Calculated properties

Compound; System; Method; Remark; Core-level O 1s binding energy (from the vacuum level of the adsorbate-free surface, calibrated to one measured line) [eV]; Core-level O 1s binding-energy shift (relative to the substrate's own line) [eV]; Initial-state part of the O 1s shift (relative to the substrate's own line) [eV]; Final-state (screening) part of the O 1s shift (relative to the substrate's own line) [eV]
dried non-crystalline SiO2 with strained, surface-exposed Si and free OH at an areal density of 1.4 nm⁻²; "surface O atom (bonded to H and Si, and to Zr of the adsorbate; 0.3 Å below the adsorbate-free surface's top heavy atom) beside intact adsorbed ZrCl4, coverage = 0.69/nm2"; r²SCAN ΔSCF on r²SCAN+rVV10 geometries; "its lab check passed, but had no case like this; one small patch, and a learned potential made the glass; the surface is metastable, as it has a lower form; at best metastable, as a reacted form is lower"; 539.46; 1.30; 1.12; 0.18